At the r²SCAN+U level, Ba2MgV2Si4O14 in P1 shows a mean net atomic charge of Ba from Bader analysis of 1.66 e, a mean net atomic charge of Mg from Bader analysis of 1.76 e, a mean net atomic charge of V from Bader analysis of 1.88 e, a mean net atomic charge of Si from Bader analysis of 3.32 e and a mean net atomic charge of O from Bader analysis of -1.58 e.
According to r2SCAN meta-GGA, Ca$_3$Zn$_4$Ge$_2$ in C2/m has a mean net atomic charge of Ca from Bader analysis of 1.39 e, a mean net atomic charge of Zn from Bader analysis of -0.40 e and a mean net atomic charge of Ge from Bader analysis of -1.29 e.
According to r²SCAN+U, CaCo$_2$F$_6$ in P$\bar{3}$1m has a mean net atomic charge of Ca from Bader analysis of 1.71 e, a mean net atomic charge of Co from Bader analysis of 1.54 e and a mean net atomic charge of F from Bader analysis of -0.80 e.
At the r2SCAN meta-GGA level, MgTiPd$_4$Zn$_2$ in P4/mmm shows a mean net atomic charge of Mg from Bader analysis of 1.60 e, a mean net atomic charge of Ti from Bader analysis of 1.53 e, a mean net atomic charge of Pd from Bader analysis of -0.92 e and a mean net atomic charge of Zn from Bader analysis of 0.28 e.